Computed values

At the r2SCAN+D3(BJ)-ATM level, rhombohedral CdSiS3 (R-3, No. 148) shows a static dielectric constant of 17.6.
In experiments on unstrained BaO (rocksalt, Fm-3m), the static permittivity is 34. According to DFT-LDA, rock-salt BaO (Fm-3m) (+1.2% biaxial strain in the (001) plane) has a static dielectric constant of 113.0.